Simulation summary

[r2SCAN] Sr3La3Zn2RuO12 in Cm: energy offset ΔE to the next same-spin valence band = 0.40 eV
[r2SCAN] orthorhombic Ca3Fe2N4 in Imm2: K_0 = 78 GPa
[HSE06] trigonal CeNiUO6 in P-31c: theoretical VBM–CBM gap = 3.00 eV
[r2SCAN+rVV10] orthorhombic FrAlCl4 in Pnma: Fr-site V_zz = -8.87 ×10²¹ V/m², EFG asymmetry parameter η at the Fr site = 0.17, Al-site V_zz = -0.36 ×10²¹ V/m², EFG asymmetry parameter η at the Al site = 0.46, size of the Al NMR quadrupolar coupling C_Q = 1.28 MHz, position of the highest-frequency peak in the aluminum NQR spectrum = 0.370 MHz
[r2SCAN] La2Ga3Al3 in P-6m2: Ga-site V_zz = -1.24 ×10²¹ V/m², EFG asymmetry parameter η at the Ga site = 0.67, size of the Ga NMR quadrupolar coupling C_Q = 5.12 MHz, position of the highest-frequency peak in the gallium NQR spectrum = 2.74 MHz, Al-site V_zz = -0.91 ×10²¹ V/m², EFG asymmetry parameter η at the Al site = 0.49
[r2SCAN+rVV10] monoclinic K2TiS3 in C2/c: average QTAIM atomic volume of K = 21.7 Å³, average QTAIM atomic volume of Ti = 9.6 Å³, average QTAIM atomic volume of S = 34.2 Å³
[r2SCAN] tetragonal Y3Co2Pd in P4/mmm: size of the Pd NMR quadrupolar coupling C_Q = 70.2 MHz, position of the highest-frequency peak in the palladium NQR spectrum = 21.1 MHz
[r2SCAN+U] monoclinic K3CeBr6 in P2_1/c: formation enthalpy = -2.10 eV per atom
[r2SCAN] monoclinic La8CoZn2 in C2/m: antiferromagnetic ordering temperature = 54 K, magnetic transition temperature (MFA) = 104 K, paramagnetic Curie temperature θ_p = -34 K, energy width of the spin-wave spectrum = 80 meV, maximum magnon velocity v_max = 39 km/s, slowest magnon speed = 9.4 km/s
[r2SCAN] orthorhombic V2Ir5Pt in Amm2: average QTAIM atomic volume of V = 8.5 Å³, average QTAIM atomic volume of Ir = 15.7 Å³, average QTAIM atomic volume of Pt = 15.9 Å³
[r2SCAN] tetragonal Sr2IrPt3As4 in P-4m2: formation enthalpy = -0.76 eV per atom
[r2SCAN] orthorhombic Y2Ag2Ga3 in Cmcm: D(E_F) = 0.62 per eV per atom
[r2SCAN] tetragonal Y2MnAgC in P4/mmm: color coordinate L* = 72, a* coordinate in CIELAB color space = -8, CIELAB yellow-blue coordinate b* = 3, CIELAB chroma = 9
[r2SCAN] trigonal Cs3KMg2F9 in P-3m1: plasma frequency = 0.61 eV, root-mean-square Fermi velocity = 0.53 ×10⁵ m/s, bulk resistivity × electron mean free path = 75.7 ×10⁻¹⁶ Ω m², ħω_p,min = 0.46 eV, max. plasma freq. = 0.67 eV, ρλ along the most favorable axis = 64.9 ×10⁻¹⁶ Ω m²
[r2SCAN+rVV10] FrBiSe2 in R-3m: average volume per atom = 34.3 Å3/atom
[r2SCAN+rVV10] tetragonal Ba4SbAsO in I4mm: in-plane electron effective mass m*_ab = 0.21 m₀, effective electron mass in the c direction = 0.94 m₀